Calculated properties

Al2CuNi3 (P4/mmm) was studied in optB86b-vdW, where its N(E) within ~0.2 eV of E_F equals 0.517 states/eV per atom. WSn2S2Se4 (P3m1) was studied in DFT (PBEsol), where its N(E) within ~0.2 eV of E_F equals 0.264 states/eV per atom. Within DFT (r2SCAN), GaCuPdMg (F-43m) (in the MgPdCuSi lattice) is found to have a N(E) within ~0.2 eV of E_F of 0.276 states/eV per atom and a mean carrier speed at the Fermi energy of 11.56 10⁵ m/s. Within optPBE-vdW, MnTi3Hf2 (R-3m) is found to have a N(E) within ~0.2 eV of E_F of 1.377 states/eV per atom. Within DFT-LDA, NbTiC (R3m) is found to have a N(E) within ~0.2 eV of E_F of 0.756 states/eV per atom and a mean carrier speed at the Fermi energy of 3.231 10⁵ m/s. Within SCAN, Nb3Ta4 (P6/mmm) ((0001)-plane biaxial strain: -3.6%, cell clamped out of plane) is found to have a N(E) within ~0.2 eV of E_F of 0.761 states/eV per atom. Within hybrid DFT (HSE06), IrLu (P63/mmc) is found to have a N(E) within ~0.2 eV of E_F of 0.503 states/eV per atom and a mean carrier speed at the Fermi energy of 3.607 10⁵ m/s. Within r²SCAN+D3(BJ), Mo3HfN4 (Pm-3m) (in the HfTi3N4 lattice) is found to have a N(E) within ~0.2 eV of E_F of 0.684 states/eV per atom.